Crystal  Symmetry  Method  MAE/V [MJ/m³]  E_MCA [meV per magnetic atom]  Magnetocrystalline anisotropy field μ₀H_A [T]  Magnetic hardness parameter √(K/(μ₀M_s²))  Upper bound on (BH)_max [kJ/m³]
Cr₃N₂  #167  r2SCAN+SOC  0.15  0.015  0.72  0.84  51